crystal  space group  system  theory  remark  electron affinity (EA) [eV]
MgZnSe2 (magnesium zinc selenide)  -  (11-20)-oriented slab, thickness t ≈ 8 Å  revPBE  -  3.4
rhombohedral InGa2AlSb4 (indium gallium aluminum antimonide)  R3m  (11-20) facet, d_slab = 8.8 Å  DFT (PBE)  -  3.8
trigonal Ga2TeSe  P3m1  two-dimensional (2D) nanosheet, N = 3 layers  DFT-LDA  doubtful  5.1
monoclinic SnGeS3  P2_1/c  two-dimensional (2D) nanosheet, 1-layer  hybrid DFT (HSE06)  -  3.5